Calculated properties

Task: estimate the r2SCAN with HSE06 band edges result for a Si-for-B substitution (Si_B) in BaAl2O(BO3)2 [R32].
Answer: no. of unpaired electrons for defect charge +1 0.00, no. of unpaired electrons for defect charge 0 1 and no. of unpaired electrons for defect charge -1 0.00